{"formula": "Ga₂O₃ in the amorphous state", "case": "Ga atom (with a share of the trapped electrons; neighbours O at 1.91, 2.03, 2.05 and 2.11 Å; nearest metal Ga at 2.41 Å; 4.09 Å from the defect) at interstitial H (charge -1; as a hydroxyl; nearest metals Ga at 2.5 Å, Ga at 2.6 Å, Ga at 2.6 Å, Ga at 2.7 Å and Ga at 3.0 Å)", "xc": "LAK ΔSCF on r²SCAN geometries", "remark": "not checked against measurements; a learned potential made the glass; metals trap two of the electrons, and in HSE06 such forms are almost never as stable as charge +1; without the cell's charged background, about 0.2 eV higher per unit of positive charge", "core-level Ga 2p binding-energy shift (relative to its element's mean in the defect-free film) [eV]": -0.43}
{"formula": "amorphous InGaZnO₄ cooled from the melt at 270 K/ps", "case": "nearest metal to an H on metal at an O vacancy holding two H (charge 0)", "xc": "LAK ΔSCF on r²SCAN geometries", "remark": "not checked against measurements; a learned potential made the glass; some sites include a lasting rearrangement of the glass", "core-level Ga 2p binding-energy shift (relative to its element's mean in the defect-free film, mean over 8 sites where that is Ga) [eV]": 0.10, "core-level Ga 2p binding-energy shift (relative to its element's mean in the defect-free film, lowest of 8 sites where that is Ga) [eV]": -0.13, "core-level Ga 2p binding-energy shift (relative to its element's mean in the defect-free film, highest of 8 sites where that is Ga) [eV]": 0.33, "scatter (1σ) of the core-level Ga 2p binding-energy shift (over 8 sites where that is Ga) [eV]": 0.16, "core-level Zn 2p binding-energy shift (relative to its element's mean in the defect-free film, mean over 5 sites where that is Zn) [eV]": 0.13, "core-level Zn 2p binding-energy shift (relative to its element's mean in the defect-free film, lowest of 5 sites where that is Zn) [eV]": 0.05}